Simulation summary

HSE06 predicts that a neutral Ir monovacancy (next to 4 Ir and 8 Nb) in Ir3 Nb4 Rh1 [#47] (32-atom supercell) has a DOS within ~0.4 eV of EF of 0.676 states/eV per atom. r²SCAN gives an Al1 In1 Si2 Sr3(010) slab [#44] (4.8-Å-thick slab) a surface energy γ of 0.8 J m⁻². HSE06 predicts that a Co1 Ta1(010) slab [#63] (8.3-Å-thick slab) has an E_vac − EF of 3.8 eV. HSE06 gives Ta substituting for Cu in Cu2ZnSiS4 [Pmn21] (12.5% Ta) a calculated maximum gap around the Fermi energy of 1.330 eV, a calculated highest occupied to lowest unoccupied eigenvalue gap of 0.270 eV, a net magnetic moment of the simulation cell (spin only) of 2 Bohr magnetons and a maximum site-projected spin moment of 0.830 Bohr magnetons. In the lab, undoped Cu2ZnSiS4 (orthorhombic, wurtzite-derived, Pmn21) shows a band gap of 3.04 eV. HSE06 gives an Au1 Pd8 Zn2(001) slab [#12] (11.8-Å-thick slab) an E_vac − EF of 4.7 eV. GGA-PBEsol predicts that VMn2Co [Fm-3m] (remark: doubtful) has a DOS within ~0.2 eV of EF of 1.054 states/eV per atom, a mean Fermi speed of 1.971 10⁵ m/s, a spin polarisation in the vicinity of the Fermi level of 46.16 %, an arithmetic mean of the Voigt and Reuss shear moduli of 97.67 GPa, a VRH Young's modulus of 250.9 GPa and a C11 of 296.0 GPa. r2SCAN+SOC gives a neutral C monovacancy (site 2 of 4) in C6 Nb1 Ti5 [#10] (24-atom host supercell, chemical potentials taken from the elemental phases) an energy of formation of 1.2 eV. HSE06 gives a Bi dopant on a Ge site (site 1 of 2) in Ge1 S2 [#43] (1 out of 12) (remark: doubtful: it includes the strain energy of another functional's geometry) a substitution energy of 1.9 eV. r²SCAN predicts that a neutral Sn monovacancy (next to 2 Ge and 2 Sn) in Ge7 Si2 Sn3 [#5] (36-atom supercell) has an average outward movement of the atoms coordinating the defect site of -0.314 Å and a largest host-atom relaxation distance of 0.613 Å. LDA gives a (110)-oriented slab of Cu1 Pd8 (film thickness ~12 Å, {100}-oriented with respect to the parent cubic axes, Au in place of the outermost Pd) an E_vac − EF of 5.6 eV. GGA-PBEsol gives Hf1 In1 Ir2 [#139] a C13 of 175.8 GPa, a C33 of 347.7 GPa, a C44 of 118.3 GPa, a VRH Poisson's ratio of 0.297, a vL (polycrystal) of 4.628 km/s and a polycrystalline transverse sound velocity of 2.486 km/s. rev-vdW-DF2 predicts that As1 Bi1 Cl2 Te2 [#8] has a calculated energy band gap of 0.9 eV.